First-principles data

KCd2InTe2Se2 (space group Fmm2) by MS1 (remark: doubtful: the cell and its end members may not have kept one structure) → mixing enthalpy with respect to I-42m KCd2InSe4 and I-42m KCd2InTe4 -2.857 meV atom⁻¹